First-principles data

Formula & System & Method & Remark & Maximum cross-section σ$_{max}$ of the 1st of 4 O K-edge absorption peaks [Mb] & Maximum cross-section σ$_{max}$ of O K-edge absorption peak 2 of 4 [Mb] & O K-edge absorption cross section at the 3rd of 4 peaks [Mb] & Photoabsorption cross-section σ at O K-edge peak 4 of 4 [Mb] \\
\hline
amorphous indium gallium zinc oxide with an atomic ratio of In:Ga:Zn = 2:1:3 & O atom (neighbours Zn at 1.85 Å (which has 3 O), Zn at 1.93 Å (4 O), In at 2.07 Å (5 O); 3.37 Å from the defect) at an O vacancy (charge +2; the missing O was bonded to 1 Ga and 3 Zn; nearest metals Zn at 2.3 Å, Zn at 2.4 Å, Zn at 2.6 Å, Ga at 3.0 Å and Zn at 3.4 Å), 1 eV broadening, energy scale calibrated to ZnO's measured peak & r2SCAN with half a core hole & not checked against measurements; a learned potential made the glass & 1.03 & 0.92 & 0.65 & 0.45 \\